First-principles data

Ti4Mo [P2_1/m, No. 11] / EAM (force field) (remark: doubtful: it relaxed to a cell whose proportions differ from the given one's by over 8%) / bulk modulus B0: 128 GPa